Simulation summary

formula; theory; remark; total activation energy for diffusion along [1-30] [eV]; activation energy in the easiest direction minus the bulk value [eV]; E_a,gb(min) − E_a,bulk + ΔE_seg [eV]
Ni diffusion along the Σ5 (310)[001] symmetric tilt grain boundary in fcc Rh; DFT-PBEsol; "the same calculation in r2SCAN missed its lab check; may depend on the cell's width"; 1.61; -2.25; -2.47